Task: estimate the r2SCAN+rVV10 result for the polar Pca2₁ phase of ZrO2 with 6.25 cat.% La and compensating vacancies on 1.56% of O sites (ε = +2% (biaxial), (111) film, Zr30La2O63 SQS supercell, uniform P reversal along the tetragonal-mediated path) (remark: the tetragonal structure is distorted).
Answer: mean anion displacement between the two polarization states, relative to the cations 0.448 Å and path-averaged Z* per anion -1.95 e

Q: What does LC-ωPBE-D3(BJ)/SMD//B3LYP-D4 with no outer waters give for the aqueous conversion of [Cr(NO3)(OH)(H2O)4]⁺ (octahedral, quartet, ligand bound by 1 O) to [Cr(NO3)(OH)(H2O)3]⁺ (octahedral, quartet, ligand bound by 2 O) (balanced by liquid water; ligand, in any protonation state: nitrate) (remark: not checked against measurements; a structure keeps a stray imaginary mode)?
A: The standard free energy change ΔG° at 25 °C is 12.6 kJ mol⁻¹.

Task: estimate the r2SCAN result for a Ga atom (bonded to 4 O; 3.43 Å from the defect) at interstitial H (charge -1; as a hydroxyl; nearest metals Ga at 2.4 Å, Ga at 2.5 Å, Ga at 2.5 Å, Ga at 2.7 Å and Ga at 2.8 Å) in amorphous In-Ga-O with In:Ga = 1:5 (remark: such values missed their lab check; a learned potential made the glass; metals trap two of the electrons, and in HSE06 such forms are almost never as stable as charge +1; the sign means little, as η is near 1).
Answer: ⁷¹Ga quadrupolar coupling constant C_Q 7.5 MHz and electric field gradient asymmetry parameter 0.96

Q: What does r2SCAN on r2SCAN+rVV10 geometries give for an F atom (bonded to C) of intact adsorbed CF2 on hydroxylated m-HfO2(-111) with terminal and bridging OH coverages of 2.3 and 2.3 nm⁻² (θ = 0.76 nm⁻²) (remark: at best metastable, as a reacted form is lower; a bond of the surface opens)?
A: The ground-state Bader charge of F is -0.69 e, the Bader atomic charge q(F) in the core-hole final state, hole charge counted is 0.04 e and the Bader electrons gained by the adsorbate upon core-hole creation (overestimates the charge transfer) is 0.31.

Q: What does rev-vdW-DF2 + harmonic transition-state theory give for outward diffusion of boron at the Al-terminated γ-TiAl(110) surface (indices of the four-atom cell, 1.5 B atoms/nm², from its most stable site 2.15 to 5 Å deep to that up to 2.15 Å deep) (remark: not checked against measurements; a whole plane shifted sideways, so it may depend on the slab's size)?
A: The log10 of the rate coefficient in 1/s at 200 °C is -7.6, the log10 of the rate coefficient in 1/s at 300 °C is -3.9 and the log10 of the rate coefficient in 1/s at 400 °C is -1.4.

Q: What does ωB97M-V/C-PCM//B3LYP-D4 give for the aqueous cleavage of the Sn-O bond of Sn(CH3)2(OH)-OSn(OH)2CH3 (a cluster model of a tin-oxo resist) by OH⁻ (3 more waters included explicitly, 1 mol dm⁻³ etchant, proceeds by hydrolysis) (remark: this method missed its lab check; the change with temperature is unreliable; rough, as its top isn't a saddle; the metal has fewer neighbors than in many solids, so may react far more easily than its film; the metal may hold too few waters; ωB97M-V's barriers on metals are below measured ones; forms with a further bridge, which can be much lower, were left out)?
A: The log10 of the reaction rate per bond in 1/s from the Eyring equation at 80 °C with 1 M etchant is 10.2.

Task: estimate the r2SCAN result for an O atom (bonded to 4 In; 3.20 Å from the defect) at interstitial H (charge -1; as a hydroxyl; nearest metals In at 2.5 Å, In at 2.6 Å, In at 2.8 Å, In at 2.8 Å and In at 3.0 Å) in In2O3 (amorphous) (remark: such values missed their lab check; a learned potential made the glass; it may ionize in a larger cell; metals trap two of the electrons, and in HSE06 such forms are almost never as stable as charge +1; includes a lasting rearrangement of the glass).
Answer: oxygen-17 quadrupolar coupling C_Q -2.23 MHz and electric field gradient asymmetry parameter 0.17

Q: What does r2SCAN give for aluminum-site germanium in corundum (Al2O3) (spin-polarized, total moment 0 μB at charge state +1 and 1 μB at charge state 0) (remark: one charge is never the lowest (negative U); such energies were too low in their lab check)?
A: The vertical optical ionization energy, electron to the conduction band, initial charge state 0 is 4.05 eV and the vertical optical emission energy, defect to valence band, charge 0 before capture is 3.10 eV.

Q: What does PBEsol on HSE06 geometries give for phosphorus-site gallium in cubic InP (No. 216) (charge -1, spin 1/2, about C1 symmetry, nucleus: P with 4 In at 2.56 to 2.57 Å, 4.24 Å from the atom with the most spin)?
A: The net unpaired spin inside the atomic Voronoi polyhedron is 0.056 electrons.

Task: estimate the B3LYP-D4/C-PCM with no outer waters result for aqueous [WO3(C2H4NO2)2]²⁻ (distorted octahedral, singlet, ligand bound by 2 amine N and 1 carboxyl O; ligand, in any protonation state: glycinate).
Answer: maximum harmonic vibrational wavenumber 3544 1/cm

Q: What does HSE06//r2SCAN+rVV10 give for the removal of one surface atom as CH4(g) on 4H-SiC(000-1), with one H on each top C atom, after adsorbing 12.2 H per nm² (0.98 nm² cell) (remark: not checked against measurements; a rebuilt layer, which a real surface needn't reach; an upper bound; on the hexagonally stacked one of this polytype's two terraces)?
A: The energy of removal at the most favourable site found, using surface ligands where any are needed is 3.50 eV.

Task: estimate the RPBE//rev-vdW-DF2 result for the surface reaction SiHCl3_ads → SiCl3_ads + H_ads on Ti5Si3(0001), Si/Ti termination (remark: not checked against measurements; the program warned about an electronic state).
Answer: reaction energy at infinite separation of the adsorbed species -1.26 eV